Calculated properties

| compound | case | method | remark | A_iso(²⁹Si) [MHz] | anisotropic ²⁹Si hyperfine constant b (A∥ = a + 2b) [MHz] |
|---|---|---|---|---|---|
| elemental silicon-I | Pd_Si, charge +1, spin 1/2, about C3v symmetry, nucleus: Si with 4 Si at 2.34 to 2.35 Å, 2.34 Å from the atom with the most spin, mean of 3 alike | r2SCAN on HSE06 geometries | the isotropic part lacks core polarization | 2.18 | -1.47 |